compound; symmetry; method; result
K₃Np₂VSe₆; C2/m; r2SCAN+rVV10; "mean Bader charge (K) 0.79 e; mean Bader charge (Np) 1.84 e; mean Bader charge (V) 1.28 e; mean Bader charge (Se) -1.22 e"
SrPt3Ge; Cmcm; DFT-r2SCAN; "mean Bader charge (Sr) 1.44 e; mean Bader charge (Pt) -0.68 e; mean Bader charge (Ge) 0.59 e"
Ti4PdAu; P4/mmm; DFT-r2SCAN; "mean Bader charge (Pd) -1.49 e; mean Bader charge (Au) -1.39 e"
pentlandite-type Co₉Se₈; -; DFT-r2SCAN; "mean Bader charge (Co) 0.44 e; mean Bader charge (Se) -0.50 e"
ScAlB₄; Pbam; DFT-r2SCAN; "mean Bader charge (Sc) 1.64 e; mean Bader charge (Al) 2.28 e; mean Bader charge (B) -0.98 e"
K2TlPaTe4; P2/m; r2SCAN+rVV10; "mean Bader charge (K) 0.80 e; mean Bader charge (Tl) 0.43 e; mean Bader charge (Pa) 1.91 e; mean Bader charge (Te) -0.98 e"
Ba8In2P; C2/m; DFT-r2SCAN; "mean Bader charge (Ba) 0.78 e; mean Bader charge (In) -2.03 e; mean Bader charge (P) -1.95 e"
RbInPaCl6; P-31c; r2SCAN+rVV10; "mean Bader charge (Rb) 0.88 e; mean Bader charge (In) 0.85 e; mean Bader charge (Pa) 2.49 e; mean Bader charge (Cl) -0.70 e"
Cs2LaLuS4; P-3m1; r2SCAN+rVV10; "mean Bader charge (Cs) 0.78 e; mean Bader charge (La) 1.90 e; mean Bader charge (Lu) 2.02 e; mean Bader charge (S) -1.37 e"
barium tungsten oxide-II; -; DFT-r2SCAN; "mean Bader charge (Ba) 1.66 e; mean Bader charge (W) 3.06 e; mean Bader charge (O) -1.18 e"
YRuGa; Pnma; DFT-r2SCAN; "mean Bader charge (Y) 1.61 e; mean Bader charge (Ru) -1.32 e; mean Bader charge (Ga) -0.29 e"
Ta₆PtSb; Pm3̄; DFT-r2SCAN; "mean Bader charge (Ta) 0.54 e; mean Bader charge (Pt) -2.04 e; mean Bader charge (Sb) -1.17 e"
NiRhF₆; R3̄; r2SCAN+U; "mean Bader charge (Ni) 1.56 e; mean Bader charge (Rh) 2.05 e; mean Bader charge (F) -0.60 e"
KSmHP₃O₁₀; P1̄; DFT-r2SCAN; "mean Bader charge (K) 0.91 e; mean Bader charge (Sm) 2.36 e; mean Bader charge (H) 0.67 e; mean Bader charge (P) 3.87 e; mean Bader charge (O) -1.56 e"
NiTiVS₄; Imma; DFT-r2SCAN; "mean Bader charge (Ni) 0.66 e; mean Bader charge (Ti) 1.81 e; mean Bader charge (V) 1.51 e; mean Bader charge (S) -0.99 e"
GdZnTl; P6₃/mmc; DFT-r2SCAN; "mean Bader charge (Gd) 1.42 e; mean Bader charge (Zn) -0.31 e; mean Bader charge (Tl) -1.11 e"